At the LDA level, BaMn2P2 [P-3m1] shows a net magnetic moment μ of 0.6 μB/atom.
At the HSEsol level, Al2Ca4Mn2O11 [P4/mmm] (remark: not the ground state) shows a net magnetic moment μ of 0.3 μB/atom.
At the LDA level, Mn [I-43m] shows a net magnetic moment μ of 0.3 μB/atom.
According to GGA-PBEsol, O4TiV [Cmmm] ((010) biaxial strain, ε = +1%) has a net magnetic moment μ of 0.2 μB/atom.
According to LDA, CrO8Ta3 [Immm] has a net magnetic moment μ of 0.2 μB/atom.
At the r2SCAN+rVV10 level, FeHSe2 [Pnnm] ((100) biaxial strain, ε = +4.5%) shows a net magnetic moment μ of 0.2 μB/atom.
According to LAK, CMn3Sn [Pm-3m] ((001) biaxial strain, ε = +2%) has a net magnetic moment μ of 1.8 μB/atom. In the lab, unstrained CMn3Sn (perovskite, Pm-3m) shows a saturation moment per atom of 0.42 μB (ferromagnetic, per Mn atom).
At the WC level, TiCoBi [F-43m] (on the lattice of ZrCoBi) shows a net magnetic moment μ of 0.0 μB/atom.
At the rev-vdW-DF2 level, Mn2Ge2Se3Te [Pm] (-1.6% uniaxial strain along [100]) shows a net magnetic moment μ of 1.2 μB/atom.
According to r²SCAN, CrFeZn2 [P4/mmm] (remark: not the ground state) has a net magnetic moment μ of 1.4 μB/atom.
According to GGA-PBEsol, Fe2Pd [P-6m2] (remark: doubtful) has a net magnetic moment μ of 1.9 μB/atom.
According to rSCAN, NiCr2O4 [Fd-3m] has a net magnetic moment μ of 0.6 μB/atom. In experiments on it, the saturation moment per atom is 0.043 μB (spinel).
At the rev-vdW-DF2 level, CuGe2O6Sn3 [P4mm] shows a net magnetic moment μ of 0.0 μB/atom.
According to WC, Fe3Zn [Pm-3m] has a net magnetic moment μ of 1.6 μB/atom.
According to GGA-PBE, Fe2AsI [P-6m2] (on the lattice of Fe2AsBr) has a net magnetic moment μ of 0.9 μB/atom.
At the HSE03 level, Na2VAlO4 [C2/m] (spins alternating (110) planes) shows a net magnetic moment μ of 0.0 μB/atom.